Computed values

Within r2SCAN meta-GGA, the neutral nitrogen vacancy in calcium aluminum nitride (Ca$_{3}$Al$_{22}$N$_{24}$) (space group P$\bar{3}$m1) is found to have a net moment change per monovacancy (ΔM$_{vac}$) of 0.15 μ_B.

Within r2SCAN meta-GGA, a neutral O vacancy in Al3V3O8 (space group R3m) is found to have a net moment change per monovacancy (ΔM$_{vac}$) of 0.27 μ_B.

The neutral yttrium vacancy in yttrium nickel rhodium antimonide (Y$_{3}$Ni$_{2}$RhSb$_{3}$) (space group Pnma) was studied in r2SCAN meta-GGA, where its net moment change per monovacancy (ΔM$_{vac}$) equals 0.00 μ_B.

Within r2SCAN meta-GGA, the neutral oxygen vacancy in yttrium gold oxide (Y$_{3}$AuO$_{6}$) (space group P$\bar{1}$) is found to have a net moment change per monovacancy (ΔM$_{vac}$) of 0.00 μ_B.

Within r²SCAN+rVV10, a neutral Se vacancy in spinel MgSc2Se4 (space group Fd-3m) is found to have a net moment change per monovacancy (ΔM$_{vac}$) of 0.00 μ_B.

A neutral N vacancy in Hf3AlN (space group Cmcm) was studied in r2SCAN meta-GGA, where its net moment change per monovacancy (ΔM$_{vac}$) equals 0.00 μ_B.

The neutral iron vacancy in intermetallic FeNiAl$_{2}$ (space group Fm$\bar{3}$m) was studied in r2SCAN meta-GGA, where its net moment change per monovacancy (ΔM$_{vac}$) equals 1.48 μ_B.

Within r2SCAN meta-GGA, the neutral indium vacancy in barium indium telluride (BaIn$_{2}$Te$_{4}$) (space group I422) is found to have a net moment change per monovacancy (ΔM$_{vac}$) of 1 μ_B.

The neutral aluminum vacancy in chromium aluminum boride (CrAlB$_{4}$) (space group P6/mmm) was studied in r2SCAN meta-GGA, where its net moment change per monovacancy (ΔM$_{vac}$) equals 0.00 μ_B.

The neutral copper vacancy in Cu$_{2}$CdSnSe$_{3}$S (space group Cm) was studied in r2SCAN meta-GGA, where its net moment change per monovacancy (ΔM$_{vac}$) equals 0.00 μ_B.

The neutral oxygen vacancy in NiHf(BO$_{3}$)$_{2}$ (space group R$\bar{3}$) was studied in r²SCANh, where its net moment change per monovacancy (ΔM$_{vac}$) equals 0.00 μ_B.

A neutral N vacancy in CaHfN2 (space group Fd-3m) was studied in r2SCAN meta-GGA, where its net moment change per monovacancy (ΔM$_{vac}$) equals 0.00 μ_B.

Within r²SCAN+rVV10, the neutral selenium vacancy in LiCa$_{2}$AsSe (space group P6$_{3}$/mmc) is found to have a net moment change per monovacancy (ΔM$_{vac}$) of 0.00 μ_B.

Within r²SCAN+U, the neutral oxygen vacancy in lithium nickel hafnium oxide (Li$_{2}$NiHfO$_{4}$) (space group P4$_{1}$22) is found to have a net moment change per monovacancy (ΔM$_{vac}$) of 0.00 μ_B.

Within r2SCAN meta-GGA, the neutral oxygen vacancy in barium scandium tungsten oxide (Ba$_{2}$ScWO$_{6}$) (space group Fm$\bar{3}$m) is found to have a net moment change per monovacancy (ΔM$_{vac}$) of 0.88 μ_B.

The neutral tellurium vacancy in indium telluride (InTe) (space group Fm$\bar{3}$m) was studied in r²SCAN+rVV10, where its net moment change per monovacancy (ΔM$_{vac}$) equals 0.00 μ_B.